Simulation summary

| compound | case | method | remark | result |
|---|---|---|---|---|
| CuH* + H* -> Cu* + H2* on copper(111) | - | rev-vdW-DF2 | this method missed its lab check | activation energy relative to the separately adsorbed reactants 0.72 eV |
| La-substituted anatase TiO2 with 2 La on the Ti sublattice and 1 vacancy on the O sublattice per 24 f.u. | lowest-energy atomic arrangement found, Pmm2 after optimization at zero stress | r²SCAN+rVV10 | not checked against measurements; the anatase cell is partly reconstructed; its symmetry isn't settled | average Ti–ligand bond length 1.939 Å; length of the shortest bond to any titanium atom 1.677 Å; Ti-site ECoN 5.7; largest deviation of Ti from its ideal lattice site 0.36 Å; average La–ligand bond length 2.515 Å; length of the shortest bond to any lanthanum atom 2.179 Å |